- Fe5S4 in I4/m: r2SCAN electronic density of states near the Fermi level (within about 0.4 eV) 0.766 states/eV per atom, spin polarization around the Fermi energy -20.37 %, maximum atom-resolved spin moment 1.852 Bohr magnetons
- NaCd4As3 in R-3m, Hg_Cd center (3-fold site), 1 in 16: r2SCAN substitution energy E_sub 0.43 eV
- (11-20) CdZn2Se2Te surface in P3m1, 8.4 Å film: HSE06 conduction band minimum below the vacuum level 3.63 eV
- Pb3SSeTe in P3m1, Va_Te^0 center (site 2 of 2), 36-atom cell, from the pure elements: vdW-DF3-opt1 (remark: doubtful: it includes the strain energy of another functional's geometry) E_f 2.16 eV
- In4GaAs4Sb in I-4m2: MACE-MPA-0 (machine-learned potential) ΔHf -0.22 eV/atom
- (11-20) PdAg surface in P-6m2, 4.2 Å film: optB88-vdW vacuum work function 4.81 eV
- Co6Ga5Ge in Cmmm, neutral Ga vacancy (site 1 of 3), 36-atom cell: r2SCAN+rVV10 (remark: doubtful) electronic density of states near the Fermi level (within about 0.4 eV) 0.461 states/eV per atom, spin polarization around the Fermi energy 16.93 %, total spin magnetic moment of the cell 5.654 Bohr magnetons, maximum atom-resolved spin moment 0.962 Bohr magnetons
- (11-20) Sc4Pd2AuIn surface in R-3m, 9.5 Å film: MACE-MPA-0 (machine-learned potential) surface formation energy 0.93 J/m^2
- Hf2Nb2TiC5 in R3m, Mn_Ti center, 1 in 4: r2SCAN (remark: doubtful) substitution energy E_sub 3.02 eV
- FeRh2In in Fm-3m: r2SCAN V/N 14.9 Å^3/atom
- Ta2Ni3Zn in P63/mmc, (10-10) surface, 4.2 Å film: r2SCAN theoretical VBM–CBM gap 0.00 eV
- Sr3Al3SiGeNbO14 in P3: r2SCAN 50th-percentile optical transition energy 10.64 eV, mixing energy relative to Sr3Al3Ge2NbO14 and Sr3Al3Si2NbO14 in the P321 structure 0.145 meV per atom
- (110) TaAu2Cu surface in P4/mmm, 8.2 Å film: PBEsol electronic density of states near the Fermi level (within about 0.2 eV) 0.693 states/eV per atom
- Y6Rh5Pd in Cmmm: PBEsol lowest zone-center optical phonon frequency (negative if imaginary) 70.96 1/cm
- (010) Sc6GeTe5 surface in C2/m, 12.2 Å film: PBEsol vacuum work function 3.38 eV
- ordered ZnS0.5Se0.5 in Cm, Va_Zn^0 center (site 2 of 6), 24-atom cell: HSE06 (remark: doubtful: the moment doesn't fit the electron count, so bands are partly filled on this k-mesh) theoretical largest energy gap near the Fermi level 2.144 eV, theoretical energy gap between occupied and unoccupied states 0.000 eV, total spin magnetic moment of the cell 1 Bohr magnetons, maximum atom-resolved spin moment 0.256 Bohr magnetons